First-principles data

[r²SCAN+SOC] HfV3C2N2 (Pmmm): E_form = -1.0 eV per atom
[DFT-PBEsol] vacancy-ordered double perovskite cesium hafnium bromide: E_form = -1.8 eV per atom [measured: formation enthalpy -1793 kJ/mol (298 K)]